Simulation summary

Q: What does RPBE//rev-vdW-DF2 give for Ta6Zn7 [R-3m] (remark: not checked against measurements)?
A: The energy of formation is -0.1 eV per atom.